Relaxed structures from a DFT study of the etch step (*N)(*O)2SiF + HCl(g) → (*O)2SiClF···*NH (HCl adding across the Si-N back bond) on amorphous Si2N2O with 1.7 NH2, 3.4 OH and 3.4 NH per nm²

They can include metastable forms, forms that only their symmetry keeps from distorting, and reference structures, such as a clean host or a free molecule. Many lattices were held, and may come from another functional. Learned potentials proposed many of the starting structures, and made any amorphous part.

A slab (1 Cl, 1 F, 23 H, 37 N, 18 O and 35 Si atoms), relaxed in r2SCAN+rVV10 with the first 43 atoms held:
115
Lattice="10.922 0 0 0.0679 10.7905 0 0 0 27.5" pbc="T T F"
H 0.708 9.594 6
H 10.115 7.177 6.79
N 0.896 10.101 6.853
H 7.608 5.787 6.981
H 4.85 7.588 7.139
H 3.106 3.447 7.18
H 0.412 4.178 7.15
H 6.426 8.573 7.28
H 3.903 5.499 7.486
H 7.761 3.693 7.649
O 9.733 1.228 7.785
H 4.053 0.94 7.923
N 7.094 8.241 7.956
Si 10.594 10.637 7.956
N 2.712 3.195 8.079
Si 4.576 6.609 8.206
Si 7.427 6.565 8.23
Si 10.137 7.73 8.165
N 9.49 9.339 8.226
N 7.232 0.273 8.261
Si 1.631 9.395 8.302
H 3.095 9.39 8.338
N 7.762 3.068 8.436
Si 1.142 3.917 8.402
H 6.286 0.528 8.525
Si 8.35 1.5 8.583
N 0.922 7.84 8.628
Si 3.59 1.934 8.909
Si 7.85 9.495 8.861
N 6.018 6.035 9.082
N 8.939 6.819 9.06
N 0.775 10.541 9.269
N 3.588 7.161 9.469
O 0.424 2.97 9.571
N 1.164 5.246 9.554
Si 1.85 6.815 9.665
O 4.874 2.335 9.835
O 2.588 1.441 10.069
Si 8.107 3.356 10.133
N 8.503 1.684 10.304
N 9.365 4.446 10.44
Si 9.002 6.091 10.548
Si 0.161 4.258 10.594
Si 1.462 0.434 10.606
N 7.658 9.651 10.608
Si 6.16 5.46 10.726
N 6.685 3.823 10.952
Si 7.772 0.528 11.245
Si 3.83 7.163 11.188
Si 5.578 2.551 11.29
O 10.338 6.604 11.291
N 2.1 7.246 11.349
O 2.454 10.022 11.258
N 7.519 6.306 11.379
O 4.782 5.864 11.492
N 0.453 1.04 11.893
N 6.263 1.084 11.936
O 4.388 8.356 12.143
Si 1.802 8.774 12.061
N 0.134 9.108 12.069
N 0.423 4.021 12.327
Si 7.958 9.213 12.323
O 4.655 3.313 12.376
Si 10.416 7.643 12.548
N 8.805 10.729 12.527
Si 10.471 10.616 12.683
Si 0.852 2.419 12.87
Si 7.982 6.419 13.024
N 8.818 7.913 12.964
Si 5.906 0.176 13.423
N 2.473 2.238 13.363
N 6.622 9.337 13.406
Si 3.717 3.361 13.655
Si 10.717 5.079 13.708
N 0.349 6.743 13.704
N 2.3 8.679 13.714
Si 3.977 8.972 13.655
N 4.292 10.687 13.722
N 8.956 5.16 13.765
O 3.215 4.792 14.2
O 10.92 2.153 14.26
N 6.837 6.473 14.259
O 10.729 10.474 14.308
Si 3.23 1.089 14.433
O 6.586 1.005 14.633
Si 6.442 8.119 14.707
Si 1.355 7.685 14.772
N 4.4 2.388 14.98
O 6.627 3.851 14.971
Si 7.672 5.106 15.003
N 4.768 8.233 14.954
Si 0.313 0.883 15.245
N 0.57 4.571 15.161
H 4.251 7.484 15.41
N 2.004 0.661 15.538
H 0.31 3.641 15.461
Si 2.196 5.022 15.483
H 10.744 9.088 15.543
Si 6.46 2.32 15.567
H 3.997 2.789 15.837
N 2.324 6.685 15.782
O 0.484 8.48 15.902
O 7.361 8.52 15.991
F 8.039 2.224 16.105
H 2.269 10.741 16.236
H 7.727 7.762 16.469
H 9.545 1.267 16.612
N 8.254 5.414 16.572
O 10.49 1.036 16.66
O 2.774 4.122 16.722
H 9.241 5.624 16.658
H 2.194 6.943 16.755
H 2.162 3.72 17.344
H 7.959 4.806 17.324
Cl 5.727 2.161 17.515

A slab (1 Cl, 1 F, 23 H, 37 N, 18 O and 35 Si atoms), relaxed in r2SCAN+rVV10 with the first 43 atoms held:
115
Lattice="10.922 0 0 0.0679 10.7905 0 0 0 27.5" pbc="T T F"
H 0.708 9.594 6
H 10.115 7.177 6.79
N 0.896 10.101 6.853
H 7.609 5.787 6.981
H 4.85 7.588 7.139
H 3.106 3.447 7.18
H 0.412 4.178 7.151
H 6.426 8.573 7.28
H 3.903 5.499 7.486
H 7.761 3.693 7.649
O 9.733 1.228 7.785
H 4.053 0.94 7.923
N 7.094 8.241 7.956
Si 10.594 10.637 7.956
N 2.712 3.195 8.079
Si 4.576 6.609 8.206
Si 7.427 6.565 8.23
Si 10.137 7.73 8.165
N 9.49 9.339 8.226
N 7.232 0.273 8.261
Si 1.631 9.395 8.302
H 3.095 9.39 8.338
N 7.762 3.069 8.437
Si 1.142 3.917 8.402
H 6.286 0.528 8.525
Si 8.35 1.501 8.583
N 0.922 7.84 8.628
Si 3.59 1.934 8.909
Si 7.85 9.495 8.861
N 6.018 6.035 9.082
N 8.939 6.819 9.06
N 0.775 10.541 9.269
N 3.588 7.161 9.469
O 0.424 2.97 9.571
N 1.164 5.246 9.554
Si 1.85 6.815 9.665
O 4.874 2.335 9.835
O 2.588 1.441 10.069
Si 8.107 3.356 10.133
N 8.503 1.684 10.305
N 9.365 4.446 10.44
Si 9.002 6.091 10.548
Si 0.161 4.258 10.594
Si 1.456 0.443 10.609
N 7.652 9.66 10.616
Si 6.158 5.464 10.727
N 6.686 3.828 10.959
Si 3.831 7.181 11.188
Si 7.766 0.542 11.263
Si 5.553 2.572 11.299
O 10.332 6.607 11.291
N 2.101 7.259 11.345
O 2.451 10.035 11.267
N 7.523 6.305 11.391
O 4.798 5.897 11.5
N 0.434 1.049 11.883
N 6.264 1.115 11.98
O 4.39 8.374 12.146
Si 1.798 8.785 12.063
N 0.126 9.113 12.053
O 4.591 3.387 12.306
N 0.426 4.02 12.313
Si 7.966 9.217 12.326
Si 10.426 7.648 12.546
N 8.801 10.732 12.541
Si 10.474 10.622 12.686
Si 0.833 2.417 12.887
Si 8.01 6.419 13.021
N 8.825 7.914 12.981
N 2.455 2.235 13.333
N 6.637 9.327 13.424
Si 5.916 0.177 13.459
Si 3.685 3.37 13.63
Si 10.78 5.068 13.689
N 0.367 6.742 13.682
N 2.296 8.681 13.714
Si 3.968 8.977 13.662
N 8.994 5.151 13.77
N 4.307 10.677 13.761
O 3.226 4.806 14.203
O 10.876 2.139 14.254
N 6.858 6.417 14.28
O 10.759 10.454 14.296
Si 3.239 1.129 14.427
O 6.633 0.98 14.713
Si 6.43 8.083 14.69
N 4.409 2.391 14.845
Si 1.363 7.673 14.776
Si 7.707 5.04 14.922
N 4.769 8.195 14.944
O 6.864 3.678 15.04
N 0.637 4.55 15.098
Si 0.302 0.881 15.247
Si 6.003 2.318 15.383
H 4.221 7.47 15.41
N 2.004 0.696 15.518
Si 2.23 5.016 15.515
H 10.784 9.115 15.513
H 0.195 3.904 15.747
N 2.356 6.699 15.78
O 0.456 8.448 15.888
O 7.399 8.34 15.992
H 2.211 0.065 16.286
H 7.514 9.25 16.287
O 10.377 0.826 16.603
N 8.301 5.389 16.604
H 8.641 6.356 16.652
O 2.716 4.187 16.819
H 2.197 6.944 16.754
F 6.127 2.172 16.951
H 9.09 4.73 16.977
H 10.337 1.638 17.158
H 7.553 5.309 17.296
H 2.001 3.84 17.373
Cl 10.366 3.606 17.866

A slab (1 F, 22 H, 37 N, 18 O and 35 Si atoms), relaxed in r2SCAN+rVV10 with the first 43 atoms held:
113
Lattice="10.922 0 0 0.0679 10.7905 0 0 0 27.5" pbc="T T F"
H 0.708 9.594 6
H 10.115 7.177 6.79
N 0.896 10.101 6.853
H 7.609 5.787 6.981
H 4.85 7.588 7.139
H 3.106 3.447 7.18
H 0.412 4.178 7.151
H 6.426 8.573 7.28
H 3.903 5.499 7.486
H 7.761 3.693 7.649
O 9.733 1.228 7.785
H 4.053 0.94 7.923
N 7.094 8.241 7.956
Si 10.594 10.637 7.956
N 2.712 3.195 8.079
Si 4.576 6.609 8.206
Si 7.427 6.565 8.23
Si 10.137 7.73 8.165
N 9.49 9.339 8.226
N 7.232 0.273 8.261
Si 1.631 9.395 8.302
H 3.095 9.39 8.338
N 7.762 3.069 8.437
Si 1.142 3.917 8.402
H 6.286 0.528 8.525
Si 8.35 1.501 8.583
N 0.922 7.84 8.628
Si 3.59 1.934 8.909
Si 7.85 9.495 8.861
N 6.018 6.035 9.082
N 8.939 6.819 9.06
N 0.775 10.541 9.269
N 3.588 7.161 9.469
O 0.424 2.97 9.571
N 1.164 5.246 9.554
Si 1.85 6.815 9.665
O 4.874 2.335 9.835
O 2.588 1.441 10.069
Si 8.107 3.356 10.133
N 8.503 1.684 10.305
N 9.365 4.446 10.44
Si 9.002 6.091 10.548
Si 0.161 4.258 10.594
Si 1.457 0.44 10.609
N 7.652 9.657 10.608
Si 6.164 5.466 10.729
N 6.687 3.828 10.954
Si 3.832 7.171 11.187
Si 7.768 0.536 11.252
Si 5.568 2.567 11.287
O 10.337 6.606 11.291
N 2.102 7.254 11.348
O 2.451 10.034 11.27
N 7.523 6.307 11.392
O 4.794 5.884 11.497
N 0.431 1.039 11.89
N 6.267 1.109 11.963
O 4.393 8.367 12.138
Si 1.805 8.779 12.067
N 0.135 9.108 12.072
O 4.6 3.362 12.3
N 0.415 4.019 12.324
Si 7.96 9.208 12.315
N 8.796 10.727 12.532
Si 10.424 7.641 12.552
Si 10.463 10.611 12.682
Si 0.825 2.419 12.873
Si 8.003 6.415 13.037
N 8.824 7.915 12.969
N 2.448 2.234 13.321
Si 5.92 0.17 13.433
N 6.628 9.331 13.403
Si 3.672 3.378 13.595
Si 10.742 5.076 13.717
N 0.363 6.746 13.705
N 2.311 8.675 13.717
Si 3.986 8.971 13.654
N 4.308 10.682 13.733
N 8.984 5.163 13.768
O 3.188 4.824 14.11
O 10.906 2.137 14.273
N 6.869 6.453 14.294
O 10.705 10.458 14.312
Si 3.243 1.122 14.391
O 6.598 0.991 14.695
Si 6.448 8.097 14.701
O 6.801 3.698 14.827
Si 1.379 7.669 14.779
N 4.363 2.42 14.874
Si 7.707 5.052 14.992
N 4.778 8.217 14.952
N 0.621 4.562 15.137
Si 0.334 0.857 15.224
Si 6.008 2.373 15.306
H 4.249 7.473 15.406
N 2.026 0.639 15.49
Si 2.247 5.006 15.468
H 0.284 3.732 15.598
H 10.766 9.064 15.552
N 2.359 6.675 15.781
O 0.531 8.487 15.914
O 7.4 8.47 15.979
H 2.289 10.622 16.075
H 7.444 9.403 16.213
H 3.382 3.401 16.474
O 10.449 0.914 16.627
N 8.203 5.132 16.593
O 2.795 4.133 16.723
H 2.202 6.909 16.757
F 6.171 2.295 16.885
H 8.644 5.958 16.967
H 7.79 4.547 17.302
H 0.025 1.125 17.419

A slab (1 Cl, 1 F, 23 H, 37 N, 18 O and 35 Si atoms), relaxed in r2SCAN+rVV10 with the first 43 atoms held:
115
Lattice="10.922 0 0 0.0679 10.7905 0 0 0 27.5" pbc="T T F"
H 0.708 9.594 6
H 10.115 7.177 6.79
N 0.896 10.101 6.853
H 7.609 5.787 6.981
H 4.85 7.588 7.139
H 3.106 3.447 7.18
H 0.412 4.178 7.151
H 6.426 8.573 7.28
H 3.903 5.499 7.486
H 7.761 3.693 7.649
O 9.733 1.228 7.785
H 4.053 0.94 7.923
N 7.094 8.241 7.956
Si 10.594 10.637 7.956
N 2.712 3.195 8.079
Si 4.576 6.609 8.206
Si 7.427 6.565 8.23
Si 10.137 7.73 8.165
N 9.49 9.339 8.226
N 7.232 0.273 8.261
Si 1.631 9.395 8.302
H 3.095 9.39 8.338
N 7.762 3.069 8.437
Si 1.142 3.917 8.402
H 6.286 0.528 8.525
Si 8.35 1.501 8.583
N 0.922 7.84 8.628
Si 3.59 1.934 8.909
Si 7.85 9.495 8.861
N 6.018 6.035 9.082
N 8.939 6.819 9.06
N 0.775 10.541 9.269
N 3.588 7.161 9.469
O 0.424 2.97 9.571
N 1.164 5.246 9.554
Si 1.85 6.815 9.665
O 4.874 2.335 9.835
O 2.588 1.441 10.069
Si 8.107 3.356 10.133
N 8.503 1.684 10.305
N 9.365 4.446 10.44
Si 9.002 6.091 10.548
Si 0.161 4.258 10.594
Si 1.456 0.443 10.606
N 7.65 9.657 10.615
Si 6.159 5.465 10.728
N 6.686 3.828 10.96
Si 3.83 7.183 11.19
Si 7.759 0.54 11.257
Si 5.555 2.569 11.298
O 10.335 6.603 11.291
N 2.098 7.26 11.346
O 2.45 10.037 11.262
N 7.525 6.312 11.381
O 4.8 5.902 11.501
N 0.432 1.046 11.883
N 6.26 1.108 11.977
O 4.375 8.384 12.144
Si 1.798 8.788 12.059
N 0.125 9.112 12.053
O 4.588 3.386 12.299
N 0.422 4.018 12.324
Si 7.959 9.214 12.33
Si 10.43 7.642 12.545
N 8.794 10.733 12.537
Si 10.463 10.618 12.671
Si 0.841 2.415 12.873
Si 8.013 6.429 13.009
N 8.833 7.919 12.978
N 2.459 2.23 13.33
N 6.642 9.317 13.437
Si 5.924 0.167 13.466
Si 3.68 3.383 13.62
Si 10.773 5.071 13.713
N 0.363 6.74 13.695
N 2.277 8.703 13.713
Si 3.954 8.977 13.666
N 8.991 5.16 13.764
N 4.312 10.677 13.767
O 3.185 4.82 14.149
N 6.849 6.431 14.242
O 10.907 2.145 14.268
O 10.728 10.472 14.295
Si 3.256 1.135 14.424
O 6.634 0.993 14.702
Si 6.398 8.075 14.712
N 4.406 2.41 14.845
Si 1.35 7.692 14.778
Si 7.672 5.056 14.897
N 4.736 8.182 14.935
O 6.888 3.658 14.966
Si 0.343 0.868 15.232
N 0.616 4.57 15.164
Si 6.008 2.336 15.361
H 4.229 7.437 15.413
N 2.023 0.686 15.52
H 0.386 3.646 15.503
Si 2.247 5.04 15.51
H 10.739 9.108 15.474
N 2.331 6.716 15.767
O 0.429 8.475 15.876
O 7.292 8.425 16.046
H 2.242 0.068 16.295
N 8.178 5.411 16.596
H 9.583 0.659 16.677
O 10.503 0.94 16.656
H 8.707 6.284 16.652
H 2.31 6.983 16.746
O 2.715 4.183 16.794
F 6.17 2.195 16.928
H 6.789 8.248 16.854
H 3.591 4.424 17.147
H 8.71 4.672 17.055
H 7.21 5.561 17.112
Cl 5.416 5.876 17.409

A slab (1 Cl, 1 F, 23 H, 37 N, 18 O and 35 Si atoms), relaxed in r2SCAN+rVV10 with the first 43 atoms held:
115
Lattice="10.922 0 0 0.0679 10.7905 0 0 0 27.5" pbc="T T F"
H 0.708 9.594 6
H 10.115 7.177 6.79
N 0.896 10.101 6.853
H 7.609 5.787 6.981
H 4.85 7.588 7.139
H 3.106 3.447 7.18
H 0.412 4.178 7.151
H 6.426 8.573 7.28
H 3.903 5.499 7.486
H 7.761 3.693 7.649
O 9.733 1.228 7.785
H 4.053 0.94 7.923
N 7.094 8.241 7.956
Si 10.594 10.637 7.956
N 2.712 3.195 8.079
Si 4.576 6.609 8.206
Si 7.427 6.565 8.23
Si 10.137 7.73 8.165
N 9.49 9.339 8.226
N 7.232 0.273 8.261
Si 1.631 9.395 8.302
H 3.095 9.39 8.338
N 7.762 3.069 8.437
Si 1.142 3.917 8.402
H 6.286 0.528 8.525
Si 8.35 1.501 8.583
N 0.922 7.84 8.628
Si 3.59 1.934 8.909
Si 7.85 9.495 8.861
N 6.018 6.035 9.082
N 8.939 6.819 9.06
N 0.775 10.541 9.269
N 3.588 7.161 9.469
O 0.424 2.97 9.571
N 1.164 5.246 9.554
Si 1.85 6.815 9.665
O 4.874 2.335 9.835
O 2.588 1.441 10.069
Si 8.107 3.356 10.133
N 8.503 1.684 10.305
N 9.365 4.446 10.44
Si 9.002 6.091 10.548
Si 0.161 4.258 10.594
Si 1.457 0.442 10.606
N 7.65 9.657 10.615
Si 6.158 5.465 10.728
N 6.686 3.828 10.96
Si 3.83 7.182 11.19
Si 7.759 0.54 11.256
Si 5.555 2.569 11.299
O 10.335 6.603 11.291
N 2.098 7.259 11.346
O 2.451 10.036 11.262
N 7.525 6.311 11.38
O 4.799 5.901 11.501
N 0.432 1.045 11.882
N 6.259 1.108 11.975
O 4.376 8.381 12.146
Si 1.799 8.787 12.06
N 0.126 9.111 12.054
O 4.588 3.385 12.3
N 0.422 4.017 12.324
Si 7.959 9.215 12.329
Si 10.43 7.642 12.546
N 8.794 10.733 12.536
Si 10.464 10.618 12.672
Si 0.842 2.414 12.872
Si 8.012 6.429 13.009
N 8.832 7.919 12.977
N 2.459 2.229 13.329
N 6.641 9.318 13.436
Si 5.923 0.167 13.464
Si 3.679 3.382 13.62
Si 10.771 5.071 13.713
N 0.364 6.74 13.695
N 2.278 8.702 13.713
Si 3.955 8.978 13.667
N 8.989 5.162 13.765
N 4.311 10.678 13.766
O 3.181 4.818 14.149
N 6.848 6.434 14.241
O 10.907 2.146 14.266
O 10.727 10.473 14.296
Si 3.255 1.134 14.426
O 6.634 0.995 14.699
Si 6.4 8.077 14.712
N 4.405 2.41 14.847
Si 1.351 7.691 14.779
Si 7.67 5.059 14.899
N 4.739 8.186 14.938
O 6.886 3.661 14.968
Si 0.342 0.869 15.233
N 0.612 4.57 15.166
Si 6.007 2.336 15.362
H 4.234 7.438 15.415
N 2.021 0.687 15.522
H 0.383 3.645 15.499
Si 2.245 5.038 15.512
H 10.745 9.114 15.472
N 2.331 6.714 15.767
O 0.43 8.476 15.875
O 7.299 8.422 16.045
H 2.24 0.069 16.297
N 8.174 5.428 16.595
H 8.673 6.321 16.64
H 9.577 0.673 16.677
O 10.499 0.947 16.656
H 2.309 6.981 16.746
O 2.714 4.18 16.793
F 6.174 2.19 16.928
H 6.783 8.301 16.853
H 8.74 4.713 17.05
H 7.211 5.554 17.119
H 3.588 4.427 17.15
Cl 5.405 5.862 17.417

A slab (1 F, 22 H, 37 N, 18 O and 35 Si atoms), relaxed in r2SCAN+rVV10 with the first 43 atoms held:
113
Lattice="10.922 0 0 0.0679 10.7905 0 0 0 27.5" pbc="T T F"
H 0.708 9.594 6
H 10.115 7.177 6.79
N 0.896 10.101 6.853
H 7.609 5.787 6.981
H 4.85 7.588 7.139
H 3.106 3.447 7.18
H 0.412 4.178 7.151
H 6.426 8.573 7.28
H 3.903 5.499 7.486
H 7.761 3.693 7.649
O 9.733 1.228 7.785
H 4.053 0.94 7.923
N 7.094 8.241 7.956
Si 10.594 10.637 7.956
N 2.712 3.195 8.079
Si 4.576 6.609 8.206
Si 7.427 6.565 8.23
Si 10.137 7.73 8.165
N 9.49 9.339 8.226
N 7.232 0.273 8.261
Si 1.631 9.395 8.302
H 3.095 9.39 8.338
N 7.762 3.069 8.437
Si 1.142 3.917 8.402
H 6.286 0.528 8.525
Si 8.35 1.501 8.583
N 0.922 7.84 8.628
Si 3.59 1.934 8.909
Si 7.85 9.495 8.861
N 6.018 6.035 9.082
N 8.939 6.819 9.06
N 0.775 10.541 9.269
N 3.588 7.161 9.469
O 0.424 2.97 9.571
N 1.164 5.246 9.554
Si 1.85 6.815 9.665
O 4.874 2.335 9.835
O 2.588 1.441 10.069
Si 8.107 3.356 10.133
N 8.503 1.684 10.305
N 9.365 4.446 10.44
Si 9.002 6.091 10.548
Si 0.161 4.258 10.594
Si 1.456 0.44 10.608
N 7.654 9.657 10.61
Si 6.164 5.466 10.73
N 6.687 3.827 10.955
Si 3.832 7.173 11.187
Si 7.768 0.535 11.254
Si 5.567 2.566 11.288
O 10.337 6.608 11.288
N 2.102 7.255 11.347
O 2.451 10.035 11.27
N 7.524 6.307 11.393
O 4.794 5.887 11.498
N 0.429 1.041 11.885
N 6.266 1.107 11.965
O 4.391 8.369 12.14
Si 1.803 8.781 12.065
N 0.133 9.109 12.071
O 4.599 3.359 12.304
N 0.42 4.022 12.321
Si 7.96 9.207 12.319
N 8.796 10.728 12.537
Si 10.426 7.64 12.551
Si 10.464 10.613 12.681
Si 0.823 2.42 12.867
Si 8.008 6.413 13.036
N 8.826 7.915 12.972
N 2.445 2.229 13.321
Si 5.918 0.167 13.435
N 6.628 9.327 13.408
Si 3.667 3.375 13.597
Si 10.75 5.074 13.718
N 0.368 6.743 13.7
N 2.307 8.68 13.715
Si 3.98 8.974 13.655
N 4.306 10.683 13.742
N 8.989 5.161 13.768
O 3.188 4.823 14.111
O 10.892 2.146 14.259
N 6.873 6.448 14.293
O 10.715 10.469 14.311
Si 3.236 1.121 14.401
O 6.602 0.992 14.697
Si 6.438 8.085 14.701
O 6.793 3.7 14.823
Si 1.376 7.671 14.777
N 4.358 2.417 14.877
Si 7.714 5.046 14.989
N 4.771 8.214 14.95
N 0.631 4.561 15.139
Si 0.332 0.88 15.226
Si 6.002 2.375 15.301
H 4.236 7.473 15.406
N 2.016 0.669 15.506
Si 2.254 5.013 15.473
H 10.776 9.08 15.523
H 0.28 3.758 15.637
N 2.362 6.684 15.778
O 0.512 8.481 15.903
O 7.374 8.446 15.997
H 2.282 10.734 16.189
H 7.244 9.327 16.359
H 3.339 3.389 16.514
N 8.23 5.098 16.585
H 9.57 0.981 16.682
O 10.532 0.98 16.67
O 2.814 4.17 16.74
H 2.22 6.924 16.755
F 6.198 2.287 16.879
H 8.724 5.901 16.946
H 7.767 4.568 17.307
